We ran PBE0-D3(BJ)/SMD//B3LYP-D4 on the wet-etch step in which HF and H3O⁺ in water jointly break the Ti-O bond of the TiO2 cluster model Ti(OH)3-OTi(OH)3 (3 further explicit waters, etchant at 1 mol/L, its parts already together, a path on which the metal first binds the new group) (remark: this method missed its lab check; no saddle was found, so a constrained structure stands in for it; includes the metal's uptake of water; the metal may hold too few waters; forms with a further bridge, which can be much lower, were left out) and found that its free energy of the second transition state (Ti–O bond breaking) relative to the isolated reactants at 25 °C is -4.1 kJ mol⁻¹.

When the gas-phase ligand exchange Ir(acac)3 + BH3 → IrH(acac)2 + BH2OC(CH3)(CHC(CH3)(O)) (acac: acetylacetonate) is calculated with ωB97X-D3(BJ), the entropy of reaction at 298 K and 1 bar is 47.2 J/(mol K) and the ΔZPVE from reactants to products is 11.6 kJ mol⁻¹.

We ran LC-ωPBE-D3(BJ)/SMD//B3LYP-D4 with no outer waters on the aqueous conversion of [Ag(C2H4NO2)2]⁻ (distorted T-shaped, singlet, ligand bound by 2 amine N and 1 carboxyl O) to [Ag(C2H4NO2)2]⁻ (seesaw, singlet, ligand bound by 2 amine N and 2 carboxyl O) (ligand, in any protonation state: glycinate) (remark: not checked against measurements) and found that its standard Gibbs free energy change at 25 °C is 1.8 kJ mol⁻¹.

We ran DFT-HSE06 on a Sb atom occupying a Sn lattice site adjacent to a Zn atom occupying a Sn lattice site in cassiterite (stannic oxide) (charge 0, spin 1/2, about Cs symmetry, nucleus: Sb with 6 O at 1.94 to 2.03 Å, part of the defect, 4.99 Å from the atom with the most spin) and found that its ¹²¹Sb nuclear quadrupole coupling constant is -70.9 MHz, its EFG asymmetry parameter η is 0.80 and its local spin population from Voronoi analysis is 0.000 electrons.

When an O vacancy with added 2 H near the interface of amorphous HfO2 on amorphous In2O3 (2.0 Å into the amorphous HfO2 from interface 1) is calculated with DFT-HSE06 (remark: one site in one model; includes a wider rearrangement of the stack; a lower structure may be missing; the passivant doesn't stay bonded at the defect; binding against interstitial H probably comes from the glass's unlike sites, not an attraction; not checked against measurements), the dissociation energy into 2 separate interstitial H atoms 5.4 Å into amorphous HfO2 (positive if bound), Fermi level at midgap in amorphous In2O3 is 0.53 eV.

We ran r²SCAN on HSE06 geometries on a Tc atom occupying a Ge lattice site in rutile germanium oxide [P42/mnm] (charge 0, spin 3/2, about D2h symmetry, nucleus: Ge with 6 O at 1.86 to 1.91 Å, 3.46 Å from the atom with the most spin, mean of 4 alike) and found that its ⁷³Ge NQCC (eQV_zz/h) is 19.0 MHz and its local spin population from Voronoi analysis is 0.004 electrons.

We ran DFT-PBEsol on F diffusion along the coincidence interface of W(110) with N-terminated TiN(111) (matched at 14:13 surface cells, rotated by 0.8°, TiN strained by 0.8% and -2.2%) (remark: the same calculation in r2SCAN missed its lab check; an idealized interface; metastable, as the host can rebuild around the defect) and found that its energy of the segregated solute minus that at its most stable site in bulk W is -3.24 eV.

When a surface O atom (bonded to Si, and to Ga of the adsorbate; 0.3 Å below the adsorbate-free surface's top heavy atom) beside the adsorbed product of the step O-Ga(NMe2)2* + H → O-Ga(NMe2)(NMeCH2)* + H2 (earlier: Ga(NMe2)3 monomer binds at O-H and loses NMe2 as HNMe2) on α-cristobalite SiO2(101) surface with 4.9 single silanol groups per nm² (coverage 0.61 per nm²) is calculated with r²SCAN ΔSCF on r²SCAN+rVV10 geometries (remark: its lab check passed, but had no case like this; the product may have lower forms), the EB(O 1s) (adsorbate-free surface E_vac = 0, calibrated to one experimental line) is 536.84 eV, the O 1s binding energy shift relative to the substrate peak is -1.13 eV, the initial-state component of the O 1s binding energy shift with respect to the substrate line is -0.69 eV and the core-hole screening contribution to the O 1s BE shift relative to the substrate signal is -0.44 eV.

When a N atom occupying an O lattice site adjacent to an O-site vacancy in zircon-type ZrSiO4 (charge +2, spin 1/2, about Cs symmetry, nucleus: O with 1 Si at 1.63 Å and 2 Zr at 2.10 to 2.37 Å, 2.94 Å from the atom with the most spin, mean of 2 alike) is calculated with DD-PBE0 on HSE06 geometries, the ¹⁷O hyperfine coupling (Axx + Ayy + Azz)/3 is -4.75 MHz, the anisotropic part b of the ¹⁷O hyperfine interaction (A∥ = a_iso + 2b) is -2.43 MHz, the ¹⁷O quadrupole coupling constant is -2.79 MHz and the local spin population from Voronoi analysis is 0.013 electrons.

We ran HSE06-D3(BJ)//r²SCAN+rVV10 on the reaction Co(OH)* + Cl* + H2O(g) → Co(OH)2* + HCl(g) at a top Co atom (originally bonded to 5 Cl) on CoCl2(10-14) (1.49 nm² cell) (remark: not checked against measurements; a structure isn't fully relaxed) and found that its reaction energy for uptake of the ligand is 0.58 eV.

When a surface Zn atom (bonded to 4 O; 1.3 Å below the adsorbate-free surface's top heavy atom) beside the adsorbed product of the step O-Sn(OMe)3* + H2O → O-Sn(OH)(OMe)2* + MeOH (earlier: Sn(OMe)4 monomer binds at O-H and loses OMe as MeOH) on hydroxyl-terminated wurtzite ZnO(0001) with bridging OH at a surface density of 5.6 nm⁻² (coverage 0.92 per nm²) is calculated with PBEsol ΔSCF on r²SCAN+rVV10 geometries (remark: its lab check passed, but had no case like this; the slab has an unscreened polarization field; the slab's own field lowers the top's lines by roughly 0.2 eV against the substrate's; the product may have lower forms), the Zn 2p3/2 binding energy shift relative to the substrate peak is 0.58 eV.

When a Si atom (in SiH; bonded to H, and to 4 Ta of the surface) of reacted SiH2I2 (split into SiH (on Ta), H (on Ta) and 2 × I (on Ta)) on clean Ta(110) surface (coverage 0.81 per nm²) is calculated with r²SCAN+rVV10 (remark: other products may be lower), the Si–H bond length is 1.50 Å, the distance from Si to the nearest surface Ta atom is 2.50 Å, the d_max(Si–Ta) to the surface is 2.90 Å and the z − z(top heavy atom of the adsorbate-free surface) is 1.8 Å.

We ran DFT-HSE06 on an O vacancy with added F near the interface of SiO2 on the polar faces of 4H-SiC (model 3) (0.8 Å into the amorphous SiO2 from interface 1, the Si face, (0001), of 4H-SiC against SiO2) (remark: one site in one model; shallow levels aren't counted; the passivant doesn't stay bonded at the defect; its depth differs with its charge) and found that its trap charge state in equilibrium with EF at Ev of 4H-SiC is 1 e and its most stable charge state when EF lies at the CBM of 4H-SiC is -1 e.

We ran harmonic transition-state theory on r²SCAN+rVV10//rev-vdW-DF2 on HCN* → CN* + H* on Al-precovered Al/Ir-terminated IrAl(110) (15.6 Al/nm²) (1.02 nm² cell) (remark: the same calculation in rev-vdW-DF2 missed its lab check on clean surfaces' barriers) and found that its decadic logarithm of the forward rate coefficient in s⁻¹ at 200 °C is -4.8, its decadic logarithm of the forward rate coefficient in s⁻¹ at 300 °C is -1.7, its decadic logarithm of the forward rate coefficient in s⁻¹ at 400 °C is 0.5 and its log10 of the reactive sticking coefficient at 300 °C is -1.8.

We ran r²SCAN on HSE06 geometries on a Zr atom occupying a Hf lattice site adjacent to a native O interstitial in ferroelectric orthorhombic hafnium dioxide (charge +1, spin 1/2, about C1 symmetry, nucleus: O with 3 Hf at 2.12 to 2.21 Å and 1 Zr at 2.30 Å, 2.55 Å from the atom with the most spin) (remark: this charge is never the stable one; the electron may be partly the host's own) and found that its ¹⁷O quadrupole coupling constant is -1.19 MHz and its local spin population from Voronoi analysis is 0.018 electrons.

When an ordered monolayer of the thiol C11H24S (R-SH → RS* + ½ H2, R = undecyl) on bare Ir(111) (5.24 molecules per nm², 1 per cell) is calculated with rev-vdW-DF2 (remark: this kind of calculation missed its lab check), the molecular layer thickness, taken as the vertical distance from the uncoated surface's top atom to the layer's top atom, H not counted is 16.0 Å.

When the reaction H2 → H* + H* (dissociative adsorption) on InAs(110) surface without adsorbates (1.57 nm² cell) is calculated with r²SCAN+rVV10 (remark: this method missed its lab check on barriers), the energy barrier measured from the adsorbed state is 1.49 eV, the relative energy of the transition state (zero = separated reactants) is 1.41 eV, the reverse barrier is 0.98 eV and the overall reaction barrier, maximum energy rise from any state to a subsequent state is 1.49 eV.

When the reaction NHNH* → 2 NH* on Rh(100) is calculated with RPBE//rev-vdW-DF2 (remark: not checked against measurements), the ΔE_rxn (species adsorbed separately) is -0.93 eV.

We ran DFT-r2SCAN on (0001) cleavage of niobium disilicide [P6222] (C40 structure, cut between atomic planes 2.19 Å apart, with Nb and Si outermost on both sides) (remark: r2SCAN probably overstates the clean faces' magnetism) and found that its unrelaxed separation energy at an opening displacement of 0.15 Å is 0.170 J/m2, its unrelaxed separation energy at an opening displacement of 0.3 Å is 0.574 J/m2, its unrelaxed separation energy at an opening displacement of 0.45 Å is 1.094 J/m2, its unrelaxed separation energy at an opening displacement of 0.54 Å is 1.425 J/m2, its unrelaxed separation energy at an opening displacement of 0.6 Å is 1.646 J/m2 and its unrelaxed separation energy at an opening displacement of 0.8 Å is 2.356 J/m2.

When zinc-blende-type GaN alloyed with Sr and Ti at cation fractions of 25% and 25%, respectively (stress-free, one quasi-random Ga24Sr12Ti12N48 cell) is calculated with r²SCAN+rVV10 (remark: the same calculation in HSE06 missed its lab check), the calculated energy band gap (counting any defect levels) is 1.01 eV.

We ran PBEsol ΔSCF on r²SCAN+rVV10 geometries on a C atom (in C6H18HfN3; bonded to 3 H and N; one of 6 alike) of the adsorbed product of the step Hf(NMe2)4 → Hf(NMe2)3* + NMe2* on clean (110)-oriented InP surface (coverage 0.68 per nm²) (remark: not checked against measurements; the product may have lower forms) and found that its C 1s core-level shift (CLS) vs. C bonded to 3 H and N in gas-phase TDMAH, averaged over 8 such atoms is -0.01 eV.

When interstitial Ga near the interface of amorphous Al2O3 on amorphous InGa3Zn2O8 (5.2 Å into the amorphous Al2O3 from interface 2, bonded to 4 O at charge +3, bonded to 1 O at charge +1) is calculated with DFT-HSE06 (remark: one site in one model; one charge is only metastable; this method missed its lab check), the Fermi level above the amorphous Al2O3 VBM at which charge states +3 and +1 have equal formation energy is 3.04 eV, the trap level (+3/+1) below EC of a-Al2O3 is 2.40 eV, the Fermi level above the amorphous InGa3Zn2O8 VBM at which charge states +2 and +1 have equal formation energy is 3.06 eV, the trap level (+2/+1) below EC of a-InGa3Zn2O8 is -0.20 eV, the Fermi level above the amorphous Al2O3 VBM at which charge states +2 and +1 have equal formation energy is 2.78 eV and the trap level (+2/+1) below EC of a-Al2O3 is 2.66 eV.

We ran rev-vdW-DF2 on Al(CH3)2Cl2* dissociating to Al(CH3)Cl2* + CH3* on Al/Cu-terminated θ-CuAl2 (101) (remark: DFT didn't follow the whole path) and found that its transition-state Al–C bond length for the bond being broken is 2.11 Å, its imaginary frequency of the transition state (magnitude, rigid slab) is 217 cm⁻¹, its Bader charge on the adsorbate in the transition state (net) is -0.76 e and its change in forward activation energy on including zero-point energy is -0.01 eV.

When C at an interstitial site adjacent to a Ni-site vacancy in trinickel silicide [Pm-3m] is calculated with r²SCAN + defect scattering theory (remark: not checked against measurements; may not be converged with the cell's size), the Δρ0/c in the dilute limit is 53.3 μΩ cm per at.%.